At the SevenNet-0 (machine-learned potential) level, ScPtIn2(1 0 0) surface in No. 139 (11.2 Å thick film) shows a surface energy of 0.8 J/m².
According to HSE06, CdSnO2(0 0 1) surface in No. 11 (15.3 Å thick film) has an electron affinity of 3.8 eV.
At the PBEsol level, a neutral F interstitial in Ca6FeN5 in P63/mcm (24-atom cell) shows a density of states within about 0.4 eV of the Fermi level of 0.305 states/eV per atom, a spin polarisation near the Fermi level of 9.33 %, a net spin moment of the cell of 4.973 μB and a largest spin moment on one atom of 1.840 μB.
In experiments on SiO2 (amorphous), the ionisation energy is 9.4 eV. At the optB86b-vdW level, a (0 0 1) slab of SiO2 (silicon dioxide) in No. 14 (4.1 Å thick film) shows an ionization potential of 8.4 eV.
According to SevenNet-l3i5 (machine-learned potential), TaZn3 in P63/mmc has a formation energy of 0.0 eV per atom.
According to PBEsol, RhGa3(1 0 0) surface in No. 136 (6.5 Å thick film) has a surface energy of 1.6 J/m².
According to PBEsol, RuCoCu2Al4 in No. 99 has a density of states within about 0.4 eV of the Fermi level of 0.329 states/eV per atom, a spin polarisation near the Fermi level of 1.19 % and a largest spin moment on one atom of 0.310 μB.
At the rMS-RPBEl level, SnGeSi4C4 in No. 8 (remark: doubtful: it includes the strain energy of another functional's geometry) shows a formation energy of 0.2 eV per atom.
At the HISS level, Ta2Cr(0 0 1) surface in No. 139 (19.3 Å thick film) shows a computed band gap of 0.0 eV.
According to r²SCAN, Nb2V3Mo2(0001) surface in No. 166 (6.2 Å thick film) has a work function of 3.7 eV.
According to PBEsol, the (110) surface of LiTl in Pm-3m (21.7 Å film) has a work function of 3.6 eV.
At the r²SCAN+D3(BJ)-ATM level, zircon-type scandium vanadate(1 1 0) surface (4.8 Å thick film) shows an ionization potential of 8.1 eV.